DFT results

Compound  Space group  Case  Functional  Remark  Mean electron effective mass [electron masses]
PbCdSeTe  Pmm2, #25  -  PBE+D3(BJ)  -  0.28
Na3AgH4O4  Cm, #8  -  DFT-PBE  -  0.42
HfTiSe4  P21/m  -  DFT-r2SCAN  -  0.44
Ba2SrHf3O9  P4/mmm, #123  -  PBEsol+U  -  0.46
ZnCdGaAl3O8  R3m, #160  -  DFT (LDA)  -  0.30
Cs3Cl2Br  Immm, #71  -  vdW-DF-cx  -  0.39
Al3As2Sb  P3m1, #156  -  DFT-PBEsol  -  0.33
Ga3AlSe6  Cm, #8  -  RPBE+D3  -  0.19
CSi3O8  P3m1, #156  -  r2SCAN+rVV10  -  0.59
theta-Al2O3  C2/m  +1.6% uniaxial strain along [010], other dimensions held  DFT (LDA)  -  0.38
Sr3GeS  P3m1, #156  using the Sr3GeSe cell parameters  DFT-PBEsol  -  0.19
ZrTi3O8  Cmmm, #65  +1.5% shear deformation between [100] and [010]  GFN1-xTB (tight binding)  doubtful  1.59